gaseous Ni(CO)2, name: dicarbonylnickel | CCSD(T)//ωB97X-D3(BJ) (remark: a large triples correction) | adiabatic ionization energy (AIE) 7.87 eV
H2O_ads + I_ads → HI_ads + OH_ads over MnP-type RhSi(011) with Si termination (cell axes b < a < c) | harmonic transition-state theory on optB88-vdW//rev-vdW-DF2 (remark: the same calculation in rev-vdW-DF2 missed its lab check on barriers; the saddle is mainly another motion than the bond's breaking) | log10 of the reverse reaction rate per site in s⁻¹ at unit coverages and 300 °C 11.3
InGaZnO4 in a low-density amorphous state at 4.75 g/cm³, O atom (bonded to 1 In, 1 Ga and 1 Zn; 3.45 Å from the defect) at an O vacancy (charge 0; the missing O was bonded to 1 In, 1 Ga and 2 Zn; nearest metals Zn at 2.1 Å, Ga at 2.2 Å, In at 2.3 Å, Zn at 2.4 Å and Zn at 3.0 Å) | DFT-r2SCAN (remark: such values missed their lab check; a learned potential made the glass) | NQCC C_Q for ¹⁷O 2.89 MHz | asymmetry parameter η of the electric field gradient tensor 0.89
gas-phase dissociative ionization e⁻ + NbCl4(SMe) → NbCl3(SMe) + Cl⁺ + 2 e⁻ | r²SCAN-D4//ωB97X-D3(BJ) (remark: not checked against measurements) | thermochemical threshold at 0 K 16.14 eV
Si(111) with one Si-H bond per outermost atom, of which 7.8 per nm² are converted to Si-F, recoil ejection of SiF from the surface, center-of-mass impulse on SiF along the outward normal, with its Si atom 1.61 Å below the highest atom and 3 Si-Si bonds to the substrate, cell area 1.15 nm², T = 0 K | HSE06 on r²SCAN geometries (remark: the same calculation in r2SCAN missed its lab check on differences between elements' cohesive energies) | ΔE for removal of neutral SiF to infinity (all atoms frozen) 6.21 eV
adsorbate-free Mo (110) facet, O atom (bonded to C, and to Mo of the surface) of intact adsorbed tricarbonyl(2,3-dimethylbutadiene)ruthenium, surface coverage 0.89 nm⁻² | PBEsol ΔSCF on r²SCAN+rVV10 geometries (remark: not checked against measurements; at best metastable, as a reacted form is lower) | ΔBE(O 1s) vs. O bonded to C in Ru(dmbd)(CO)3(g) (adsorbate-free surface work function added) -3.51 eV
gas-phase dissociation Ir(allyl)(CO)3⁻ (rearranged) → Ir(allyl)(CO)2⁻ + CO | ωB97M-V//ωB97X-D3(BJ) (remark: not checked against measurements) | dissociation energy at 0 K 0.85 eV
MgAl2O4 spinel (No. 227), substitutional Na impurity at the Mg site | DFT-HSE06 (remark: a lower state may be missing; the carriers may be the host's own; a charge may not be stable; the host's gap may be too narrow; not checked against measurements) | (+1/0) CTL above the VBM 0.62 eV | (+1/0) CTL below the CBM 6.57 eV
SiMe3Cl adsorbed on bare TiN(111), ending in Ti, coverage 1.08 per nm², reacted: split into SiC2H4 (on Ti), 3 × H (on Ti), CH2 (on Ti) and Cl (on Ti), 1 Si-C, 1 Si-Cl and 3 C-H bonds opened | r²SCAN+rVV10 (remark: this method missed its lab check; the slab's magnetism is unchecked; the slab's magnetism is probably much exaggerated; other products may be lower) | reactive adsorption energy relative to the gas-phase molecule (negative = exothermic) -8.59 eV
cerium-doped ZrO2, antipolar orthorhombic phase (Pbca), dopant concentration 25% of cation sites, cell and ions relaxed to zero stress, single Zr24Ce8O64 SQS cell | HSE06 on r²SCAN+rVV10 geometries (remark: not checked against measurements; the polar phase is strongly distorted) | ΔE_HOMO relative to the polar Pca2_1 phase, aligned at the anions -0.09 eV | conduction band minimum relative to that of the polar Pca21 phase (aligned at the anions) -0.01 eV
polar orthorhombic (Pca21) ZrO2 with La on 6.25% of the cation sites and compensating vacancies on 1.56% of the O sites, with the dopants filling adjacent cation planes in turn, normal to the polar phase's b axis, stress-free, Zr30La2O63 cell, uniform polarization reversal with oxygen crossing the cation planes, through Pbcm | r²SCAN+rVV10 (remark: not checked against measurements) | switching barrier Eb 131.5 meV per formula unit | energy of the polarization-reversed state with respect to the starting state, for a fixed dopant arrangement -0.1 meV per formula unit | spontaneous polarisation along c, taken as half the switched charge 65.8 μC/cm2
gas-phase dissociative ionization e⁻ + MeSO3H → SO2(OH) + CH3⁺ + 2 e⁻, parent molecule: methanesulfonic acid | CCSD(T)//ωB97X-D3(BJ) (remark: not checked against measurements) | thermochemical threshold at 0 K 13.13 eV